DFT results

| Formula | System | Theory | Remark | Initial-state Zn 1s core-level shift (CLS) from the mean Zn binding energy in the defect-free film [eV] | Zn 1s binding energy shift in the initial-state approximation, relative to the same atom without the defect [eV] |
|---|---|---|---|---|---|
| low-density a-InGaZnO₄ model with ρ = 5.24 g·cm⁻³ | Zn atom (bonded to 4 O; 3.24 Å from the defect) at interstitial H (charge +1; as a hydroxyl; nearest metals In at 2.4 Å, In at 2.6 Å, Ga at 2.9 Å, Ga at 3.0 Å and Zn at 3.2 Å) | r²SCAN | not checked against measurements; a learned potential made the glass; without the cell's charged background, about 0.2 eV higher per unit of positive charge; with the core hole its sign may differ | 0.07 | 0.07 |